{"formula": "AgBiTe2", "sg": "R-3m", "case": "neutral silver monovacancy", "xc": "r²SCAN+rVV10", "change of the net moment by a vacancy [μB]": 0.00}
{"formula": "CuGeAsS", "sg": "R3m", "case": "neutral copper monovacancy", "xc": "DFT-r2SCAN", "change of the net moment by a vacancy [μB]": 0.00}
{"formula": "Na2MnGeO4", "sg": "Pc", "case": "neutral manganese monovacancy", "xc": "r²SCAN+U", "change of the net moment by a vacancy [μB]": 3}
{"formula": "Ca2Pt2Al", "sg": "Fdd2", "case": "neutral calcium monovacancy", "xc": "DFT-r2SCAN", "change of the net moment by a vacancy [μB]": 0.00}
{"formula": "ZnAlAsSe", "sg": "R3m", "case": "neutral selenium monovacancy", "xc": "r²SCAN+rVV10", "change of the net moment by a vacancy [μB]": 0.00}
{"formula": "Rb2NaAu2", "sg": "C2/c", "case": "neutral Na vacancy", "xc": "DFT-r2SCAN", "change of the net moment by a vacancy [μB]": 0.00}
{"formula": "CdSc2S4", "sg": "Fd-3m", "case": "neutral sulfur monovacancy", "xc": "r²SCAN+rVV10", "change of the net moment by a vacancy [μB]": 0.00}
{"formula": "Mg2CdZnSe4", "sg": "Pmn2_1", "case": "neutral zinc monovacancy", "xc": "DFT-r2SCAN", "change of the net moment by a vacancy [μB]": 0.00}
{"formula": "LaPtGaH2", "sg": "P6_3/mmc", "case": "neutral lanthanum monovacancy", "xc": "DFT-r2SCAN", "change of the net moment by a vacancy [μB]": 0.00}
{"formula": "Ti7TaN8", "sg": "Fm-3m", "case": "neutral nitrogen monovacancy", "xc": "DFT-r2SCAN", "change of the net moment by a vacancy [μB]": 0.00}
{"formula": "Pd2InO4", "sg": "I4_1/a", "case": "neutral oxygen monovacancy", "xc": "DFT-r2SCAN", "change of the net moment by a vacancy [μB]": 0.00}
{"formula": "GdPd2Al3", "sg": "P6/mmm", "case": "neutral aluminum monovacancy", "xc": "DFT-r2SCAN", "change of the net moment by a vacancy [μB]": 0.00}
{"formula": "Sr4Nb2O9", "sg": "P6_3/m", "case": "neutral niobium monovacancy", "xc": "DFT-r2SCAN", "change of the net moment by a vacancy [μB]": 1}
{"formula": "Sc5Hf3N8", "sg": "R-3m", "case": "neutral nitrogen monovacancy", "xc": "DFT-r2SCAN", "change of the net moment by a vacancy [μB]": 0.00}
{"formula": "Ba2Lu2O5", "sg": "Ima2", "case": "neutral oxygen monovacancy", "xc": "DFT-r2SCAN", "change of the net moment by a vacancy [μB]": 0.00}
{"formula": "ScCu4Ag", "sg": "F-43m", "case": "neutral copper monovacancy", "xc": "DFT-r2SCAN", "change of the net moment by a vacancy [μB]": 0.00}
{"formula": "Mg3Au6In", "sg": "P2_1/m", "case": "neutral magnesium monovacancy", "xc": "DFT-PBEsol", "change of the net moment by a vacancy [μB]": 0.00}
{"formula": "hexagonal DyInO3", "case": "neutral oxygen monovacancy", "xc": "DFT-r2SCAN", "remark": "4f moments left out", "change of the net moment by a vacancy [μB]": 0.00}
{"formula": "Pb2GeO4", "sg": "P4_2/mbc", "case": "neutral oxygen monovacancy", "xc": "r²SCAN+rVV10", "change of the net moment by a vacancy [μB]": 0.00}
{"formula": "Sr5Nb5O17", "sg": "Immm", "case": "neutral oxygen monovacancy", "xc": "DFT-PBEsol", "change of the net moment by a vacancy [μB]": 0.00}
{"formula": "ZrMoN", "sg": "P4/nmm", "case": "neutral nitrogen monovacancy", "xc": "DFT-r2SCAN", "change of the net moment by a vacancy [μB]": 0.00}
{"formula": "SrPd2In5", "sg": "Immm", "case": "neutral In vacancy", "xc": "DFT-r2SCAN", "change of the net moment by a vacancy [μB]": 0.00}
{"formula": "Mn2Fe3W(PO4)6", "sg": "R3", "case": "neutral oxygen monovacancy", "xc": "r²SCAN+U", "change of the net moment by a vacancy [μB]": 0.00}
{"formula": "BaPdO2", "sg": "Cmcm", "case": "neutral oxygen monovacancy", "xc": "DFT-r2SCAN", "change of the net moment by a vacancy [μB]": 0.00}
{"formula": "MnNiAl2", "sg": "I4/mmm", "case": "neutral manganese monovacancy", "xc": "DFT-r2SCAN", "change of the net moment by a vacancy [μB]": 4.02}
{"formula": "pyrophanite (MnTiO3)", "sg": "R-3", "case": "neutral oxygen monovacancy", "xc": "r²SCAN0", "change of the net moment by a vacancy [μB]": 0.00}
{"formula": "MgCdZn2Te4", "sg": "I-42m", "case": "neutral cadmium monovacancy", "xc": "r²SCAN+rVV10", "change of the net moment by a vacancy [μB]": 0.00}
{"formula": "rhodonite (MnSiO3)", "case": "neutral manganese monovacancy", "xc": "r²SCAN+U", "change of the net moment by a vacancy [μB]": -5}
{"formula": "CuMg2AlSe4", "sg": "I-42m", "case": "neutral Se vacancy", "xc": "DFT-r2SCAN", "change of the net moment by a vacancy [μB]": 0.00}
{"formula": "Sr3SiO5", "sg": "P4/ncc", "case": "neutral silicon monovacancy", "xc": "DFT-r2SCAN", "change of the net moment by a vacancy [μB]": 0.00}
{"formula": "B1 ZrC", "case": "neutral carbon monovacancy", "xc": "DFT-r2SCAN", "change of the net moment by a vacancy [μB]": 0.00}
{"formula": "Y5HfN6", "sg": "C2/m", "case": "neutral N vacancy", "xc": "DFT-r2SCAN", "change of the net moment by a vacancy [μB]": 0.00}